Calculated properties

[HSE06 hybrid DFT] KSb(BO3)2 in R-3: theoretical E_gap = 5.45 eV
[r2SCAN meta-GGA] SrRhGe₃ in I4mm: heat of formation = -0.60 eV atom⁻¹
[diode avalanche simulation with ionisation coefficients from HSE06-matched PBE bands and PBE phonons] In₂AsP with a thickness of 1 µm and a doping concentration of 2 × 10¹⁵ cm⁻³: reverse breakdown voltage VBR = 37.1 V
[rev-vdW-DF2] Cs8BiTe in P4mm: ρ = 3.22 g cm⁻³, total DOS at the Fermi energy = 0.463 per eV per atom
[r2SCAN meta-GGA] Li₃LaP₂ in P3̄m1: theoretical E_gap = 0.88 eV
[r²SCAN+rVV10, averaged at 300 K] YInF₆ in R3̄: average hole effective mass = 11.06 mₑ
[r²SCAN+D4] MoS3Cl in C2, (001) surface: surface energy = 0.12 J m-2
[r²SCAN+rVV10] IrSn₂ in Fm3̄m: ρ = 11.18 g cm⁻³, cohesion energy = 5.16 eV atom⁻¹, total DOS at the Fermi energy = 0.393 per eV per atom
[r²SCAN ΔSCF with a full core hole] H₃CO–Si(μ-O)Si(NH)–OCH₃ dimer unit: O(1s) core-electron binding energy shift = 0.08 eV, right-atom Si 2p BE shift = 1.83 eV
[r2SCAN meta-GGA] Er₂Pt in Pnma: heat of formation = -1.08 eV atom⁻¹
[GGA-PBEsol] isolated Hf atom in bulk Rh at a temperature of 780 °C: solute-vacancy binding energy Eb = 0.128 eV, exchange activation energy = 1.03 eV, Ω_rel of the solute = 5.49 Å^3
[GGA-PBEsol] Mg2HfRh in P4/nmm: net magnetic moment μ = 0.00 μB/atom
[r²SCAN+rVV10] La₄Sn₃Sb₈ in C2/m: net magnetic moment μ = 0.00 μB/atom
[r2SCAN meta-GGA] Mn₂CoGe₂ in P6̄m2: V/N = 14.6 Å3/atom
[GGA-PBE] Th₂Pd in I4/mcm: ρ = 11.81 g cm⁻³, signed distance to the hull of all other phases (positive above) = -5 meV per atom, cohesion energy = 5.94 eV atom⁻¹, total DOS at the Fermi energy = 1.13 per eV per atom
[r2SCAN meta-GGA] hardystonite (Ca₂ZnSi₂O₇), (101)-oriented surface: surface energy = 0.94 J m-2